DFT results

At the SevenNet-l3i5 (machine-learned potential) level, hexagonal Ti4InO2S in P-6m2 shows a ΔE_f of -1.65 eV/atom. According to rev-vdW-DF2, trigonal Sr2CdBr6 in P-31m (at 1.5 GPa) has a V/N of 31.9 Å³ per atom.